First-principles data

Crystal; Case; Functional; Remark; Thermochemical threshold E_th(0 K) [eV]
gas-phase dissociative ionization e⁻ + SiMe2(NC4H8) → SiMe2 + NC4H8⁺ (rearranged) + 2 e⁻; ligand: pyrrolidino; ωB97M-V//ωB97X-D3(BJ); not checked against measurements; 7.94
gas-phase dissociative electron attachment e⁻ + CF3C≡CF → CF3 + C2F⁻; parent molecule: tetrafluoropropyne; ωB97M-V//ωB97X-D3(BJ); not checked against measurements; 2.23
gas-phase dissociative ionization e⁻ + Hf(NMe2)2(OiPr) → Hf(NMe2)(OiPr) + NMe2⁺ + 2 e⁻; -; PBE0-D3(BJ)//ωB97X-D3(BJ); "not checked against measurements; a ground state's spin is unsure; the ion is taken intact, though it has a lower isomer"; 12.44
the gas-phase ion-pair formation e⁻ + ZnEt(NCO) → ZnEt⁺ + NCO⁻ + e⁻; -; ωB97M-V//ωB97X-D3(BJ); not checked against measurements; 8.04
the gas-phase dissociative ionization e⁻ + Ni(CO)3(py) → Ni(CO)3⁺ + pyridine + 2 e⁻; py: pyridine; B2GP-PLYP-D3(BJ)//ωB97X-D3(BJ); "not checked against measurements; the double hybrid and the other functionals disagree"; 10.83
dissociative ionization of gas-phase MoF6 by electron impact to give MoF5⁺ + F + 2e⁻; -; CCSD(T)//ωB97X-D3(BJ); "not checked against measurements; some of this molecule's thresholds have a large triples correction"; 13.80
the gas-phase dissociative electron attachment e⁻ + SiH2(NMe2) → SiH2 + NMe2⁻; -; r2SCAN-D4//ωB97X-D3(BJ); not checked against measurements; 2.70
EI fragmentation Ru(CO)(NH3) + e⁻ → [CO]⁺ + Ru(NH3) + 2e⁻ (gas phase); -; B2GP-PLYP-D3(BJ)//ωB97X-D3(BJ); "not checked against measurements; a ground state's spin is unsure"; 17.09